DFT results

otherwise hydrogen-terminated Si(110) surface, reaction SiH3CH3(g) → SiH2CH3* + H* (dissociative adsorption; SiH2CH3 goes to the Ge atom and H to the Si atom) at two bonded surface atoms (bare Si and bare Ge), 1.25 nm² cell by r2SCAN+rVV10 -> ZPE correction to the activation barrier, relative to the adsorbed state -0.02 eV, zero-point energy correction to the transition-state energy relative to the separated reactants 0.02 eV, zero-point energy correction to the adsorption energy before reaction 0.04 eV, ZPE(product) − ZPE(separated reactants) 0.06 eV
the aqueous cleavage of the Si-O bond of SiF3-OAs(OH)2 (a cluster model of arsenic-doped oxide) by HF, 3 further explicit waters, etchant at 1 mol/L, associative path by LC-ωPBE-D3(BJ)/SMD//B3LYP-D4 (remark: this method missed its lab check; a structure keeps a stray imaginary mode) -> free energy of the adduct INT4 relative to the isolated reactants at 25 °C 10.6 kJ/mol
Si(111) with a full monolayer of H in on-top sites, loss peak (mostly the Si-H stretch of SiH bonded to three Si) in the infrared difference spectrum (after less before, reacting groups only, field normal to the surface, 20 cm-1 line width) of the step Si-H* + HfCl4 → Si-HfCl3* + HCl, 1.2 nm² cell by r2SCAN+rVV10 (remark: the product may have lower forms) -> harmonic frequency ω 2143 cm⁻¹
one Al atom on free-standing pristine monolayer 1T-PtSe2, at the transition state for passing through by r2SCAN+rVV10 -> distance from the sheet's mid-plane 0.07 Å, QTAIM charge of Al 2.26 e, m_Hirshfeld(Al) 0.02 μB, total magnetization 1 μB, distance of closest approach between Al and Pt atoms 2.28 Å, distance of closest approach between Al and Se atoms 2.36 Å
low-density amorphous InGaZnO4 (5.53 g/cm³), O atom (bonded to 2 In, 1 Ga and 1 Zn at 1.85 to 2.32 Å), defect-free, quenched sample 5 by r²SCAN (remark: such values missed their lab check; a learned potential made the glass; the sign means little, as η is near 1) -> ¹⁷O quadrupole coupling constant (C_Q) 2.33 MHz, electric-field-gradient (EFG) asymmetry η 0.95
amorphous oxide of In and Zn in the atomic ratio 2:1, Zn atom (bonded to 4 O; 1.87 Å from the defect) at an O vacancy (charge +2; the missing O was bonded to 3 In and 1 Zn; nearest metals Zn at 1.9 Å, In at 2.1 Å, In at 2.4 Å, In at 2.9 Å and In at 3.3 Å) by HSE06 on r2SCAN geometries (remark: such values missed their lab check; a learned potential made the glass; includes a lasting rearrangement of the glass) -> zinc-67 quadrupolar coupling C_Q -12.0 MHz
InAg2Mg (Fm-3m, cubic), averaged over orientations, single crystal with fully diffuse surfaces by PBEsol + a Boltzmann size-effect model (remark: not checked against measurements; its bulk resistivity comes from a calculation that missed its lab check; the lattice has imaginary phonons at 295 K in one or more functionals) -> 295 K resistivity of a 5 nm-thick film 17.2 μΩ cm, 295 K resistivity of a 10 nm-thick film 12.2 μΩ cm, 295 K resistivity of a 20 nm-thick film 9.33 μΩ cm, 295 K resistivity of a 50 nm-thick film 7.49 μΩ cm
gas-phase dissociation AlMe2(NHMe) → AlMe2 + NHMe by CCSD(T)//ωB97X-D3(BJ) (remark: not checked against measurements) -> BDE(0 K) 4.41 eV